| Formula | Space group | Theory | Remark | Result |
|---|---|---|---|---|
| tetragonal BaPb$_2$BrF$_5$ | #129 | DFT-r2SCAN | - | net magnetization 0.00 μ_B/atom |
| orthorhombic TiNBr | #29 | DFT-HSE06 | - | calculated direct band gap 2.80 eV |
| cubic Cr$_3$Be | #223 | DFT-PBE | - | B$_0$ 225 GPa |
| orthorhombic LiBi$_3$O$_4$Br$_2$ | #38 | DFT-HSE06 | - | calculated electronic band gap 3.27 eV |
| orthorhombic CsPr$_2$CuTe$_4$ | #63 | DFT-PBE | - | cell volume per atom 36.2 A^3/atom |
| monoclinic H$_6$Si$_2$O | #4 | r2SCAN+D4 | - | lattice energy (E$_{latt}$) 39.3 kJ mol⁻¹; lattice energy without the van der Waals correction 16.2 kJ mol⁻¹ |
| HfZrN2 | R-3m | DFT-r2SCAN | - | ρ 10.44 g cm⁻³; E$_{coh}$ per atom 7.33 eV atom⁻¹; density of states at the Fermi level 0.31 per eV per atom |
| hexagonal RaCoO$_3$ | #194 | r2SCAN+U | the magnetic order is undecided | net magnetization 0.00 μ_B/atom |
| hexagonal LiNbO$_2$ | #194 | r2SCANh | - | net magnetization 0.00 μ_B/atom |
| tetragonal BaCuSi$_3$ | #107 | DFT-r2SCAN | - | E$_{form}$ -0.25 eV atom⁻¹ |
| hexagonal Na$_2$Al$_2$As$_2$O | #187 | DFT-r2SCAN | - | net magnetization 0.00 μ_B/atom |
| cubic FeRh$_2$Cd | #225 | DFT-r2SCAN | - | E$_{form}$ -0.14 eV atom⁻¹ |